Calculated properties

The V_Mo–N complex in molybdenum monophosphide [P-6m2, hexagonal] (N coordinated by 3 P and 1 Mo, vacancy formation energy included, N from NH3 releasing H2, removed Mo referenced to elemental Mo) was studied in r2SCAN+rVV10 on rescaled r2SCAN geometries (remark: not checked against measurements), where its solution energy (without zero-point energy) equals 4.86 eV and its solution energy (with zero-point energy from r2SCAN) equals 4.44 eV.

an interstitial Mo atom in densified a-SiO2 (total charge +1, E_F halfway between the band edges, sample mean over cells with the metal at each cell's lowest-energy site) was studied in DFT-r2SCAN (remark: not checked against measurements; the glass is a bond-switching model), where its solution energy (against bulk Mo) equals 4.14 eV and its solution energy (against a free Mo atom) equals -1.48 eV.

an excess Zn atom in non-crystalline Y2O3 (charge state 0, ground-state site in each structural model, averaged over models) was studied in PBEsol on r2SCAN geometries (remark: not checked against measurements; a learned potential made the glass; the glass settled further in some cells), where its solution energy (against bulk Zn) equals 0.41 eV and its solution energy (against a free Zn atom) equals -1.17 eV.

Re on Al's site in RuAl [Pm-3m] was studied in DFT-r2SCAN (remark: not checked against measurements), where its solution energy (against bulk Re and bulk Al) equals 0.88 eV.

A Hf_Si center in moly disilicide [I4/mmm, tetragonal] was studied in optB86b-vdW on r2SCAN geometries (remark: not checked against measurements; may not be converged with the cell's size), where its solution energy (against bulk Hf and bulk Si) equals 1.59 eV.

Within optB86b-vdW on r2SCAN geometries, Ir on Ru's site in Ru2Al3 [I4/mmm] (rich limits set by the pure elements or spontaneous vacancies, ignoring other compounds) (remark: not checked against measurements) is found to have a solution energy (Ru-rich, Ir from bulk Ir) of -0.69 eV and a solution energy (Al-rich, Ir from bulk Ir) of -2.36 eV.

Within PBEsol on r2SCAN geometries, a-SiOₓ, x = 1.75, with a single Mo interstitial (total charge +3, E_F halfway between the band edges, sample mean over cells with the metal at each cell's lowest-energy site) (remark: not checked against measurements; the glass is a bond-switching model) is found to have a solution energy (against bulk Mo) of 10.52 eV and a solution energy (against a free Mo atom) of 3.40 eV.

Br trapped at a vacancy of Ti in Ti2N [P42/mnm] (Br next to 4 N and 5 Ti, including the vacancy's formation, Br taken from HBr with release of H2, removed Ti referred to the pure element) was studied in DFT-r2SCAN (remark: not checked against measurements), where its solution energy (without zero-point energy) equals 4.72 eV and its solution energy (with zero-point energy) equals 4.73 eV.

Within optB86b-vdW on r2SCAN geometries, a Li_i center in niobium metal [Im-3m, cubic] (remark: not checked against measurements) is found to have a solution energy (against bulk Li) of 3.53 eV.

One H2 molecule in a-Zr2Al2O7 (deepest energy well in a single cell, centered 2.38 Å from the closest atom of the undisturbed matrix, with a closest contact of 2.11 Å between H and O) was studied in PBE0-D3(BJ) on r2SCAN+rVV10 geometries (remark: not checked against measurements; a learned potential made the glass; for the intact gas, which may also react with the glass), where its solution energy (from the free gas, negative if bound) equals 0.04 eV.

an excess K atom in non-crystalline Ru50Zr50 (largest-void insertion with ionic relaxation, mean of the per-site values) was studied in DFT-r2SCAN (remark: not checked against measurements; a learned potential made the glass), where its solution energy (against bulk K) equals 3.86 eV and its solution energy at the easiest hop's saddle (against bulk K) equals 4.97 eV.

Sb on N's site in Ti2AlN [P63/mmc] was studied in RPBE on r2SCAN geometries (remark: not checked against measurements), where its solution energy (against bulk Sb and N2) equals 8.78 eV.

Cl trapped at a vacancy of Al in Ti2AlC [P63/mmc] (Cl next to 6 Ti and 6 Al, including the vacancy's formation, Cl taken from HCl with release of H2, removed Al referred to the pure element) was studied in r2SCAN+rVV10 on rescaled r2SCAN geometries (remark: not checked against measurements), where its solution energy (without zero-point energy) equals 0.95 eV and its solution energy (with zero-point energy from r2SCAN) equals 0.93 eV.

Within DFT-r2SCAN, the V_W–C complex in tungsten mononitride [Pm-3m, cubic] (5-fold W-coordinated C, relative to the defect-free host, chemical potentials of diamond and pure W) (remark: not checked against measurements) is found to have a solution energy (without zero-point energy) of 3.19 eV.

A Ga_i center in dinickel silicide [Pnma, orthorhombic] was studied in DFT-r2SCAN (remark: not checked against measurements; it pushes an atom of Si off its site), where its solution energy (against bulk Ga) equals 3.67 eV.

A Bi_Ta center in tantalum mononitride [P-62m, hexagonal] (lowest of the nonequivalent sites, elemental-reference or zero-vacancy-energy bounds for the rich limits, equilibrium with other compounds disregarded) was studied in PBEsol on r2SCAN geometries (remark: not checked against measurements; may not be converged with the cell's size), where its solution energy (Ta-rich, Bi from bulk Bi) equals 5.03 eV and its solution energy (N-rich, Bi from bulk Bi) equals 2.35 eV.